First-principles data

Calculations on CdO4Zn3 (space group #8) (+2.25% (001) biaxial strain) with GGA-PBE yield a lattice parameter a of 11.13 Å, a b lattice parameter of 6.903 Å, a length of lattice vector c of 7.962 Å, a ρ of 5.635 g/cm^3, a mean nearest-neighbor separation of 2.041 Å and a shortest center-to-vertex distance in the Zn coordination polyhedron of 1.996 Å.